[harmonic transition-state theory on RPBE//rev-vdW-DF2] CH3CH2C(C)O* + O* → CH3CHC(C)O* + OH* step on the (321) surface of Mo: log10 of the forward rate constant in s⁻¹ at 200 °C, per site at unit coverages = -1.1, log10 of the forward rate constant in s⁻¹ at 300 °C, per site at unit coverages = 1.4, log10 of the forward rate constant in s⁻¹ at 400 °C, per site at unit coverages = 3.1, log10 k_b (s⁻¹ per site, unit coverages) at 300 °C = 7.5
[harmonic transition-state theory on rev-vdW-DF2] the reaction SiCl2* → SiCl* + Cl* on Ru(0001) (remark: this method missed its lab check on barriers): log10 k_f(200 °C) in s⁻¹ = 11.8, log10 k_f(300 °C) in s⁻¹ = 11.9, log10 k_f(400 °C) in s⁻¹ = 12.0, log10 k_b (s⁻¹ per site, unit coverages) at 300 °C = 4.9, log10 of the reactive sticking coefficient at 300 °C = 0.0
[harmonic transition-state theory on rev-vdW-DF2] the reaction SiICH3* → SiCH3* + I* on Si-terminated hexagonal MoSi2(10-11) (remark: this method missed its lab check on barriers): log10 k_f(200 °C) in s⁻¹ = 9.7, log10 k_f(300 °C) in s⁻¹ = 10.3, log10 k_f(400 °C) in s⁻¹ = 10.7
[harmonic transition-state theory on RPBE//rev-vdW-DF2] the reaction SiHN(C(CH3)(NCH3))(CH3)* → SiN(C(CH3)(NCH3))(CH3)* + H* on Co/Si-terminated CoSi(100): log10 k_f(200 °C) in s⁻¹ = 9.3, log10 k_f(300 °C) in s⁻¹ = 10.0, log10 k_f(400 °C) in s⁻¹ = 10.5, log10 k_b (s⁻¹ per site, unit coverages) at 300 °C = 13.1